Simulation summary

SiC (silicon carbide) (P6$_3$mc, #186), interstitial B at the core of the basal 90° Shockley partial dislocation with C core atoms, 4H polytype, Burgers vector 1/3⟨1-100⟩, line along ⟨11-20⟩, glide plane (0001), core structure: glide set, with the double-period reconstruction, one defect per 12.3 Å of line by r2SCAN meta-GGA => nearest-neighbor distance of B in bulk, q = +1 1.74 angstrom, Löwdin charge of B in the bulk, charge state +1 -0.25 e